{"compound": "TaRh₂", "space_group": "Cmmm, No. 65", "method": "WC", "average DOS within approximately ±0.2 eV of the Fermi level [states/eV per atom]": 0.502}
{"compound": "Ag₅Al₂", "space_group": "I4/mmm, No. 139", "system": "under an applied pressure of 2.5 GPa", "method": "OFR2", "average DOS within approximately ±0.2 eV of the Fermi level [states/eV per atom]": 0.230}
{"compound": "epsilon-titanium(II) oxide", "system": "biaxial ε_∥ = -0.75%, (0001) plane", "method": "AM05", "remark": "doubtful: the average over energy may be far from the value at the Fermi level itself, and can even change the other way", "average DOS within approximately ±0.2 eV of the Fermi level [states/eV per atom]": 0.175}
{"compound": "CoNiGe₂", "space_group": "P2₁/m, No. 11", "method": "HISS+SOC", "average DOS within approximately ±0.2 eV of the Fermi level [states/eV per atom]": 0.262}
{"compound": "VSCl", "space_group": "C2/m, No. 12", "system": "uniaxial strain ε = -0.8% along [010]", "method": "rev-vdW-DF2", "remark": "doubtful: the average over energy may be far from the value at the Fermi level itself, and can even change the other way", "average DOS within approximately ±0.2 eV of the Fermi level [states/eV per atom]": 0.690}
{"compound": "Cd3Sn2Se2Te3", "space_group": "C2/m", "system": "+1.5% biaxial strain in the (001) plane", "method": "PBEsol", "average DOS within approximately ±0.2 eV of the Fermi level [states/eV per atom]": 0.151, "strain energy [meV/atom]": 2.859, "average in-plane stress (tensile positive) [GPa]": 1.173}
{"compound": "HgF", "space_group": "F-43m", "method": "rev-vdW-DF2", "average DOS within approximately ±0.2 eV of the Fermi level [states/eV per atom]": 0.419, "Fermi-surface average of v_F [10⁵ m/s]": 5.827, "ΔE relative to I4/mmm [meV/atom]": 400.4}
{"compound": "MoSi2-type Ti₂Pd", "space_group": "I4/mmm, No. 139", "system": "uniaxial strain ε = +0.5% along [001]", "method": "v2-sregTM", "average DOS within approximately ±0.2 eV of the Fermi level [states/eV per atom]": 0.642, "Fermi-surface average of v_F [10⁵ m/s]": 4.140}